First-principles data

r2SCAN predicts that a free-standing [110] nanowire (d = 1.21 nm) of cubic OsAl [Pm-3m, #221] (36 atoms per unit cell, composition Al18Os18) has a bond deficit of the ideal cut normalised to the bulk bond count (r_cut = 3.12 Å) of 22 % and a fraction of undercoordinated atoms in the ideal bulk-cut structure of 67 %.